Computed values

With PET-OMAD-S (machine-learned potential), we obtain for Sr5Bi3 (space group P63/mcm) (+2.25% [1-100] uniaxial strain, lateral dimensions fixed) a ΔE vs. the undeformed cell of 3.717 meV per atom and a uniaxial stress (+ tensile, − compressive) of 1.358 GPa.

Calculations on ZnAl2SnO6 (space group P-3m1) (biaxial ε∥ = -1%, (0001) plane) with PBE+D3(BJ) yield a ΔE vs. the undeformed cell of 2.331 meV per atom and a mean biaxial stress (tension positive) of -3.256 GPa.

Calculations on C11b tungsten disilicide (biaxial ε∥ = -0.5%, (100) plane) with MACE-MPA-0 (machine-learned potential) yield a ΔE vs. the undeformed cell of 1.376 meV per atom and a mean biaxial stress (tension positive) of -3.265 GPa.

With GGA-PBE, we obtain for ordered Al0.125In0.125Ga0.75Sb (space group F-43m) (biaxial ε∥ = +3%, (110) plane) a ΔE vs. the undeformed cell of 15.10 meV per atom and a mean biaxial stress (tension positive) of 2.548 GPa.

Calculations on nickel subsulfide (space group R32) (biaxial ε∥ = -3%, (0001) plane) with MACE-MPA-0 (machine-learned potential) yield a ΔE vs. the undeformed cell of 17.48 meV per atom and a mean biaxial stress (tension positive) of -7.398 GPa.

With PET-OMat-S (machine-learned potential), we obtain for CoNi2Si6 (space group P-3m1) (biaxial ε∥ = -3%, (0001) plane) a ΔE vs. the undeformed cell of 17.91 meV per atom and a mean biaxial stress (tension positive) of -7.845 GPa.

Calculations on fluorite-type cobalt disilicide (space group Fm-3m) ([110] axis strained uniaxially by +3%) with MACE-MPA-0 (machine-learned potential) yield a ΔE vs. the undeformed cell of 7.146 meV per atom and a uniaxial stress (+ tensile, − compressive) of 5.884 GPa.

Calculations on CoNi2Sn6 (space group I4/mmm) (-2.4% equibiaxial strain in (001), other strain components zero) with GGA-PBEsol (remark: doubtful) yield a ΔE vs. the undeformed cell of 18.06 meV per atom.

Calculations on MnFePtNi (space group Pmmm) (biaxial ε∥ = +1.6%, (010) plane) with SevenNet-l3i5 (machine-learned potential) yield a ΔE vs. the undeformed cell of 3.943 meV per atom and a mean biaxial stress (tension positive) of 3.015 GPa.

With GGA-PBEsol, we obtain for Ti2Si3C5 (space group P3m1) ([0001] axis strained uniaxially by -0.5%) a ΔE vs. the undeformed cell of 0.284 meV per atom and a uniaxial stress (+ tensile, − compressive) of -1.496 GPa.

Calculations on a freestanding sheet of GeSb2SeTe3 (uniaxially strained by -1% along a shortest lattice vector) with GGA-PBEsol yield a ΔE vs. the undeformed cell of 0.761 meV per atom and a 2D uniaxial stress σ (positive in tension) of -0.980 N/m.

Calculations on MoNbTi2O8 (space group C2/m) (-3% equibiaxial strain in (010), other strain components zero) with SevenNet-0 (machine-learned potential) yield a ΔE vs. the undeformed cell of 28.66 meV per atom and a mean biaxial stress (tension positive) of -13.41 GPa.